La8Au2Zn [C2/m] by r2SCAN => bare intraband plasma frequency ħω_p 2.55 eV, smallest principal Drude plasma energy ħω_p 2.28 eV, lowest-energy plasmon 10.89 eV, −Re(ε)/Im(ε) at a wavelength of 633 nm 0.51, solar-weighted absorptance of an optically thick sample 33 %, luminous transmittance of a 10 nm thick film 22 %
NiCu3 [Pnma] by r2SCAN => bare intraband plasma frequency ħω_p 5.38 eV, smallest principal Drude plasma energy ħω_p 5.23 eV, −Re(ε)/Im(ε) at a wavelength of 633 nm 0.63, solar-weighted absorptance of an optically thick sample 31 %, luminous transmittance of a 10 nm thick film 24 %, width of the hyperbolic frequency range 0.00 eV
Nb$_{6}$Rh$_{5}$Ir [No. 71] by r2SCAN => bare intraband plasma frequency ħω_p 7.07 eV, smallest principal Drude plasma energy ħω_p 6.44 eV, lowest-energy plasmon 9.89 eV, solar-weighted absorptance of an optically thick sample 34 %, luminous transmittance of a 10 nm thick film 12 %, width of the hyperbolic frequency range 0.00 eV
SrAlGe [No. 194] by r2SCAN => bare intraband plasma frequency ħω_p 3.00 eV, smallest principal Drude plasma energy ħω_p 2.91 eV, lowest-energy plasmon 12.71 eV, solar-weighted absorptance of an optically thick sample 57 %, luminous transmittance of a 10 nm thick film 32 %, width of the hyperbolic frequency range 0.00 eV
Ti$_{3}$Co$_{2}$Ni [No. 123] by r2SCAN => bare intraband plasma frequency ħω_p 3.90 eV, smallest principal Drude plasma energy ħω_p 1.95 eV, lowest-energy plasmon 15.91 eV, solar-weighted absorptance of an optically thick sample 47 %, luminous transmittance of a 10 nm thick film 26 %, width of the hyperbolic frequency range 0.00 eV
Zr$_{5}$Au$_{3}$B [No. 193] by r2SCAN => bare intraband plasma frequency ħω_p 2.12 eV, smallest principal Drude plasma energy ħω_p 1.31 eV, lowest-energy plasmon 14.90 eV, −Re(ε)/Im(ε) at a wavelength of 633 nm 0.29, solar-weighted absorptance of an optically thick sample 42 %, luminous transmittance of a 10 nm thick film 24 %
SrMgAu$_{2}$Ge$_{2}$ [No. 164] by r2SCAN => bare intraband plasma frequency ħω_p 4.55 eV, smallest principal Drude plasma energy ħω_p 4.09 eV, lowest-energy plasmon 13.21 eV, −Re(ε)/Im(ε) at a wavelength of 633 nm 0.18, solar-weighted absorptance of an optically thick sample 47 %, luminous transmittance of a 10 nm thick film 39 %
ScNi$_{3}$Ga$_{2}$ [No. 191] by r2SCAN => bare intraband plasma frequency ħω_p 5.16 eV, smallest principal Drude plasma energy ħω_p 3.49 eV, lowest-energy plasmon 8.39 eV, −Re(ε)/Im(ε) at a wavelength of 633 nm 0.26, solar-weighted absorptance of an optically thick sample 40 %, luminous transmittance of a 10 nm thick film 34 %
CaCu5 [R32] by r2SCAN => bare intraband plasma frequency ħω_p 4.60 eV, smallest principal Drude plasma energy ħω_p 3.95 eV, lowest-energy plasmon 9.87 eV, −Re(ε)/Im(ε) at a wavelength of 633 nm 0.61, solar-weighted absorptance of an optically thick sample 35 %, luminous transmittance of a 10 nm thick film 38 %
Sc$_{2}$IrCu [No. 123] by r2SCAN => bare intraband plasma frequency ħω_p 5.31 eV, smallest principal Drude plasma energy ħω_p 4.67 eV, lowest-energy plasmon 13.20 eV, −Re(ε)/Im(ε) at a wavelength of 633 nm 0.09, solar-weighted absorptance of an optically thick sample 43 %, luminous transmittance of a 10 nm thick film 38 %
MgPd$_{12}$Ga$_{3}$ [No. 123] by r2SCAN => bare intraband plasma frequency ħω_p 4.32 eV, smallest principal Drude plasma energy ħω_p 3.84 eV, −Re(ε)/Im(ε) at a wavelength of 633 nm 0.09, solar-weighted absorptance of an optically thick sample 36 %, luminous transmittance of a 10 nm thick film 16 %, width of the hyperbolic frequency range 0.00 eV
Heusler Co$_{2}$ZrAl by r2SCAN => bare intraband plasma frequency ħω_p 3.92 eV, lowest-energy plasmon 16.03 eV, solar-weighted absorptance of an optically thick sample 51 %, luminous transmittance of a 10 nm thick film 24 %, absorptive part ε$_{2}$ of the interband dielectric function averaged from 800 to 2500 nm 12